Computed values

When tetragonal LiBiS2 in #129 is calculated with r²SCAN+rVV10, the D_calc is 5.12 g/cc, the E_compound − E_competing phases is 79 meV per atom and the cohesive energy (E_coh) is 3.37 eV per atom.

When cubic Ba2ZrTiO6 in #225 is calculated with PBEsol, the D_calc is 6.27 g/cc.

When Si7BC7N in R3m is calculated with r²SCAN, the D_calc is 3.20 g/cc and the cohesive energy (E_coh) is 6.38 eV per atom.

When hexagonal PuCo3B2 in #191 is calculated with r²SCAN, the D_calc is 11.34 g/cc, the E_compound − E_competing phases is -3 meV per atom, the cohesive energy (E_coh) is 5.30 eV per atom and the Fermi-level density of states is 0.60 per eV per atom.

We ran PBEsol on tetragonal Pt3PbP in #99 and found that its D_calc is 15.29 g/cc and its Fermi-level density of states is 0.61 per eV per atom.

We ran r²SCAN on orthorhombic ThGeO4 (thorium germanate) in #40 (non-spin-polarized) and found that its D_calc is 7.34 g/cc and its cohesive energy (E_coh) is 6.47 eV per atom. In the lab, ThGeO4 (scheelite (α), I41/a) shows a density of 7.98 g/cm³ (directly measured density).

We ran r²SCAN on NaV2ReO9 in P4/n and found that its D_calc is 3.77 g/cc, its E_compound − E_competing phases is 72 meV per atom and its cohesive energy (E_coh) is 5.52 eV per atom.

When orthorhombic RbAcHf2O6 in #31 is calculated with r²SCAN, the D_calc is 8.93 g/cc and the cohesive energy (E_coh) is 6.91 eV per atom.

When monoclinic TlSe3Cl in #3 is calculated with r²SCAN+rVV10, the D_calc is 5.50 g/cc and the cohesive energy (E_coh) is 2.79 eV per atom.

We ran r²SCAN on triclinic BaSb2Se2S2 in #2 and found that its D_calc is 4.42 g/cc, its E_compound − E_competing phases is 37 meV per atom and its cohesive energy (E_coh) is 3.51 eV per atom.

We ran r²SCAN+D4 on rhombohedral ZnBr2 (zinc dibromide) in #166 and found that its D_calc is 4.91 g/cc and its E_compound − E_competing phases is 54 meV per atom. In experiments on ZnBr2 (rhombic), the density is 4.219 g/cm³ (277 K).

When monoclinic Y2Zn3P4 in #11 is calculated with r²SCAN, the D_calc is 4.59 g/cc, the E_compound − E_competing phases is 45 meV per atom, the cohesive energy (E_coh) is 3.87 eV per atom and the Fermi-level density of states is 0.12 per eV per atom.